Compound & Symmetry & Functional & Result \\
\hline
Zr2Sn3S10 & P-3m1 & rVV10 & calculated smallest direct gap 1.418 eV \\
monoclinic ordered Mg0.25Cd0.25Hg0.5Te & Pm & r²SCAN+D3(BJ)-ATM & electron effective mass 0.07 electron masses \\
tetragonal AlGa2NSb2 & I-4m2 & DFT (LDA) & lowest optical phonon at the zone centre (negative if imaginary) -236.5 cm⁻¹ \\
orthorhombic TaNbAsBi & Pmm2 & DFT-HSE06 & calculated band gap 0.00 eV \\